formula & symmetry & system & method & remark & result \\
\hline
TiMnFePt & Pmmm & +1.2% uniaxial strain along [001] & r²SCAN & doubtful & V/N 14.1 Å³ per atom \\
N1 P1 Ru1 & P2_1/c, #14 & - & PET-OMat-S (machine-learned potential) & - & incompressibility 223 GPa \\